Q: What does LAK on r2SCAN geometries give for a Zn atom (bonded to 4 O; 3.64 Å from the defect) at an O vacancy holding one H (charge -1; as H on metal; the missing O was bonded to 2 In and 1 Zn; nearest metals In at 1.8 Å, In at 1.8 Å, Zn at 2.0 Å, Ga at 3.0 Å and Ga at 3.4 Å) in amorphous InGaZnO4 cooled from the melt at 3 K/ps (remark: such values missed their lab check; a learned potential made the glass; metals trap two of the electrons, and in HSE06 such forms are almost never as stable as charge +1)?
A: The ⁶⁷Zn quadrupolar coupling constant C_Q is 30.7 MHz.